formula  system  functional  remark  initial-state Ga 1s binding-energy shift (relative to its element's mean in the defect-free film) [eV]  initial-state Ga 1s binding-energy shift (relative to the same atom without the defect) [eV]
amorphous InGaZnO4 of low density (5.24 g/cm³)  Ga atom (with a share of the trapped electrons; neighbours O at 1.87, 1.91 and 1.98 Å; nearest metal In at 2.70 Å; 1.52 Å from the defect) at an O vacancy (charge 0; the missing O was bonded to 1 In, 1 Ga and 1 Zn; nearest metals Ga at 1.5 Å, In at 1.9 Å, Zn at 3.0 Å, Zn at 3.4 Å and Zn at 3.7 Å)  r²SCAN  not checked against measurements; a learned potential made the glass; with the core hole its sign may differ  0.36  0.31